| Crystal | Symmetry | Case | Functional | Result |
|---|---|---|---|---|
| VZrCrRu | P4mm, #99 | on the lattice of TaZrCrRu | DFT (PBEsol) | frequency of the lowest Γ-point optical mode (negative values denote imaginary frequencies) 98.18 cm^-1 |
| Bi4P2S3 | P-3m1, #164 | on the lattice of Bi4As2S3 | HSE06+D3 | calculated VBM–CBM gap 1.05 eV |